DFT results

[r2SCAN+D3(BJ)] triclinic PS3Zn (P-1, triclinic), 2D sheet, 2 layers thick (remark: doubtful): hole mass (harmonic mean over directions) = 1.255 m_e